Simulation summary

r2SCAN+rVV10 run on SiOCH, modeled as methylated amorphous SiO2 with 2.8 Si-CH3 and 1.4 OH per nm², reaction O-H* + Ru(EtCp)(NC4H4) → O-Ru(EtCp)* + pyrrole (Ru(EtCp)(NC4H4) = (ethylcyclopentadienyl)(pyrrolyl)ruthenium) at a full inhibitor layer of bis(dimethylamino)dimethylsilane (bound by SiMe2(NMe2)2 + H* → SiC4H12N* + C2H7N; 0.7 per nm²), 1.45 nm² cell (remark: not checked against measurements; from a constrained structure, not a true saddle; one patch of a glass that a learned potential made; the slab may have a lower form; the true top may be higher) finished: apparent activation energy relative to the separated reactants = 0.52 eV, surface reaction barrier starting from the adsorbed state = 1.22 eV, ΔE_TS = E_TS(with inhibitor) − E_TS(without inhibitor), best site on each surface = 0.37 eV